DFT results

compound  space group  system  functional  remark  result
niobium disulfide  -  sheet, +6% biaxial strain in its plane  MACE-MPA-0 (machine-learned potential)  -  E_strain 67.75 meV per atom; mean normal membrane stress (tension positive) 5.377 N/m
layered hexagonal aluminum nitride  P6_3/mmc  +1.5% biaxial strain in the (10-10) plane, other dimensions held  PBE  -  E_strain 6.019 meV per atom; average in-plane stress (tensile positive) 6.264 GPa
In2GaAlAs4  R3m  -2.25% uniaxial strain along [0001], other dimensions held  LDA  -  E_strain 5.236 meV per atom; uniaxial stress (+ tensile, − compressive) -2.968 GPa
CdZrCSe  P3m1  -2% uniaxial strain along [0001]  LDA  -  E_strain 2.310 meV per atom; uniaxial stress (+ tensile, − compressive) -1.776 GPa
CoPt7Ni6  C2/m  +1.5% uniaxial strain along [001]  MACE-MPA-0 (machine-learned potential)  -  E_strain 1.843 meV per atom; uniaxial stress (+ tensile, − compressive) 2.944 GPa
potassium hexafluorohafnate  C2/c  +2% biaxial strain in the (001) plane  LDA  -  E_strain 2.399 meV per atom; average in-plane stress (tensile positive) 1.868 GPa
aluminum thiophosphate  I222  +2.4% biaxial strain in the (001) plane  MACE-MPA-0+D3(BJ) (machine-learned potential)  doubtful: it relaxed to a cell whose proportions differ from the given one's by over 8%  E_strain 5.260 meV per atom; average in-plane stress (tensile positive) 1.436 GPa
corundum-type Mg4Ta2O9  P-3c1  +3% biaxial strain in the (11-20) plane, other dimensions held  PBEsol  -  E_strain 19.02 meV per atom; average in-plane stress (tensile positive) 9.448 GPa
LaCuOSe  P4/nmm  +1% biaxial strain in the (001) plane  PET-MAD-S 1.6 (machine-learned potential)  -  E_strain 1.427 meV per atom; average in-plane stress (tensile positive) 1.184 GPa
ordered Cd0.5Zn0.5O  P3m1  -1.5% uniaxial strain along [0001]  PET-OMat-S (machine-learned potential)  -  E_strain 1.121 meV per atom; uniaxial stress (+ tensile, − compressive) -1.540 GPa
BiSb3Te6  -  sheet, +3% biaxial strain in its plane  PET-OMat-S (machine-learned potential)  -  E_strain 11.73 meV per atom; mean normal membrane stress (tension positive) 1.753 N/m
ordered Sn0.3Ge0.6Si0.1  R3m  +1% biaxial strain in the (0001) plane, other dimensions held  MACE-MPA-0 (machine-learned potential)  -  E_strain 2.206 meV per atom; average in-plane stress (tensile positive) 1.294 GPa
Heusler Ru2FeSn  -  +1.2% biaxial strain in the (001) plane  SevenNet-l3i5 (machine-learned potential)  -  E_strain 1.625 meV per atom; average in-plane stress (tensile positive) 1.482 GPa
Cd3Zn3STe5  Cm  -1.5% biaxial strain in the (001) plane, other dimensions held  PET-OMAD-S (machine-learned potential)  -  E_strain 4.598 meV per atom; average in-plane stress (tensile positive) -1.729 GPa
Sr3Hf2ZrO9  P4/mmm  +1.5% biaxial strain in the (001) plane  PBEsol  -  E_strain 7.203 meV per atom; average in-plane stress (tensile positive) 5.635 GPa
Si5C3Ge2  I-4m2  +1.6% biaxial strain in the (001) plane, other dimensions held  SevenNet-l3i5 (machine-learned potential)  doubtful: it relaxed to a cell whose proportions differ from the given one's by over 8%  E_strain 5.072 meV per atom; average in-plane stress (tensile positive) 3.448 GPa
ordered Ge2.5Si0.5N4  I-4  -1.5% biaxial strain in the (100) plane  PBEsol  -  E_strain 3.949 meV per atom; average in-plane stress (tensile positive) -3.736 GPa
ordered Zr0.25Ti0.75Si  P2_1/m  +0.75% uniaxial strain along [010]  PET-MAD-S 1.6 (machine-learned potential)  -  E_strain 0.577 meV per atom; uniaxial stress (+ tensile, − compressive) 1.496 GPa
MnCoNi6  P4/mmm  +1.6% biaxial strain in the (001) plane  MEAM (force field)  -  E_strain 3.746 meV per atom; average in-plane stress (tensile positive) 3.323 GPa
SrI2  Pnma  +0.75% uniaxial strain along [100]  PBE  -  E_strain 0.108 meV per atom; uniaxial stress (+ tensile, − compressive) 0.119 GPa
ordered Cd0.5Zn0.5Te  P3m1  -1.6% biaxial strain in the (0001) plane  PBE  -  E_strain 4.081 meV per atom; average in-plane stress (tensile positive) -1.263 GPa
orthorhombic zinc germanium nitride  -  +4.5% shear strain between [001] and [010]  PET-OMAD-S (machine-learned potential)  -  E_strain 5.907 meV per atom; σ_shear 3.712 GPa
K4SnS4  P-43m  +0.75% biaxial strain in the (001) plane  PBEsol+D3(BJ)  -  E_strain 0.343 meV per atom; average in-plane stress (tensile positive) 0.375 GPa
BaCaTi2O6  P4/mmm  +3.6% shear strain between [110] and [001]  r2SCAN+D3(BJ)-ATM  -  E_strain 4.815 meV per atom; σ_shear 3.662 GPa